{"formula": "triclinic VN3S2Br2", "sg": "P-1, triclinic", "xc": "r²SCAN+rVV10", "C44 [GPa]": 8.0, "C55 [GPa]": 14.9, "C66 [GPa]": 6.1, "C14 [GPa]": 2.5, "C15 [GPa]": -4.7, "C16 [GPa]": 1.3}
{"formula": "Li4Yb(BO3)2", "sg": "Pnnm", "xc": "r2SCAN", "Vzz at the B nucleus [×10²¹ V/m²]": 2.65, "B-site field-gradient asymmetry parameter": 0.09, "magnitude of the B quadrupole coupling constant [MHz]": 2.61, "B NQR frequency ν_NQR (highest line) [MHz]": 1.30}
{"formula": "hexagonal SnTaS2", "sg": "P63/mmc, hexagonal", "xc": "r2SCAN", "N(EF) [per eV per atom]": 0.25}
{"formula": "trigonal LiPd2Sn2", "sg": "P-3m1, trigonal", "xc": "r2SCAN", "Vzz at the Li nucleus [×10²¹ V/m²]": 0.14, "Li-site field-gradient asymmetry parameter": 0.00, "magnitude of the Li quadrupole coupling constant [MHz]": 0.134, "Li NQR frequency ν_NQR (highest line) [MHz]": 0.067, "Vzz at the Sn nucleus [×10²¹ V/m²]": -13.5, "Sn-site field-gradient asymmetry parameter": 0.00}
{"formula": "Ta4AlC3", "sg": "P63/mmc", "xc": "r2SCAN", "Im ε_inter at ħω = 3 eV": 18, "Im ε_inter at ħω = 5 eV": 9.8}
{"formula": "HfTi2Ga2", "sg": "P4/mbm", "xc": "r2SCAN", "maximum spin moment within an atomic sphere [μB]": 0.70}
{"formula": "tetragonal Ba5Zn4In", "sg": "P4/mmm, tetragonal", "xc": "r2SCAN", "reflectivity (450 nm) [%]": 65, "reflectivity (550 nm) [%]": 62, "reflectivity (633 nm) [%]": 57, "reflectivity (650 nm) [%]": 56}
{"formula": "rhombohedral Rb3PbPu3Se8", "sg": "R-3m, rhombohedral", "xc": "r²SCAN+rVV10", "⟨q_Bader⟩(Rb) [e]": 0.80, "⟨q_Bader⟩(Pb) [e]": 0.91, "⟨q_Bader⟩(Pu) [e]": 1.81, "⟨q_Bader⟩(Se) [e]": -1.10}
{"formula": "tetragonal Sr2NiPd3Sb4", "sg": "P-4m2, tetragonal", "xc": "HSE06", "computed E_gap [eV]": 0.00}
{"formula": "orthorhombic HfTa3B4", "sg": "Pmm2, orthorhombic", "xc": "r2SCAN", "absorption cross section per particle volume (C_abs/V) for a small sphere immersed in water, 400 to 700 nm [μm²/μm³]": 14, "absorption cross section per particle volume (C_abs/V) for a small sphere immersed in water, 700 to 1350 nm [μm²/μm³]": 4.7}
{"formula": "tetragonal Zr4RhSi", "sg": "I422, tetragonal", "xc": "r2SCAN", "Im ε_inter at ħω = 0.5 eV": 107, "Im ε_inter at ħω = 0.75 eV": 67, "Im ε_inter at ħω = 1 eV": 51, "Im ε_inter at ħω = 1.25 eV": 42, "Im ε_inter at ħω = 1.5 eV": 37, "Im ε_inter at ħω = 2 eV": 19}
{"formula": "monoclinic CsPdI2Br6", "sg": "C2, monoclinic", "xc": "r²SCAN+rVV10", "magnitude of the I quadrupole coupling constant [MHz]": 2713, "I NQR frequency ν_NQR (highest line) [MHz]": 814}
{"formula": "Sr3Al2Si2", "sg": "Immm", "xc": "r2SCAN", "reflectivity (450 nm) [%]": 42, "reflectivity (550 nm) [%]": 43, "reflectivity (633 nm) [%]": 40, "reflectivity (650 nm) [%]": 40}
{"formula": "orthorhombic HgCdTe2", "sg": "Pmn21, orthorhombic", "xc": "r²SCAN+rVV10", "effective electron mass in the a direction [m_e]": 0.040, "me* along b [m_e]": 0.044, "me* along c [m_e]": 0.044}
{"formula": "CsPb(BF4)3", "sg": "Cm", "xc": "HSE06", "computed minimum vertical gap between the valence and conduction bands [eV]": 8.54, "computed band gap with SOC [eV]": 7.26, "computed minimum direct band gap with spin-orbit coupling [eV]": 7.26}
{"formula": "tetragonal URhIn5", "sg": "P4/mmm, tetragonal", "xc": "r2SCAN", "avg. Bader vol. (U) [Å³]": 23.4, "avg. Bader vol. (Rh) [Å³]": 21.4, "avg. Bader vol. (In) [Å³]": 23.4}